Computed values

orthorhombic TaK7As4 (Pmn21)
functional: r2SCAN+rVV10 shifted to the HSE06 gap
refractive index for 589 nm light polarised parallel to the a-axis: 3.50
RI at 589 nm (along b): 3.40
refractive index for 589 nm light polarised parallel to the c-axis: 3.41

monoclinic Tc2Y5O12 (C2/m)
functional: r2SCAN shifted to the HSE06 gap
589 nm refractive index along an indicatrix axis inclined at 4° to b: 1.84
n (λ = 589 nm, E at 21° to c): 2.09
refractive index at 589 nm in a direction 39° from the a axis: 2.23

keutschite (Cu2AgAsS4)
functional: r2SCAN shifted to the HSE06 gap
ordinary refractive index at 589 nm: 3.79
refractive index for 589 nm light polarised parallel to the c-axis: 4.14

Cd2(SeO4)(OH)2 (C2/c)
functional: r2SCAN shifted to the HSE06 gap
refractive index at 589 nm in a direction 8° from the a axis: 1.77
RI at 589 nm (along b): 1.78
refractive index at 589 nm nearly normal to the ab plane: 1.79